{"compound": "CuInTe2", "space_group": "I-42d", "system": "(110)-oriented surface, t_film = 8.7 Å", "method": "DFT-PBEsol", "mean nearest-neighbour (NN) spacing [Å]": 2.584, "distance between the top and bottom atomic planes of the slab [Å]": 7.076, "minimum nearest-neighbour distance [Å]": 2.489}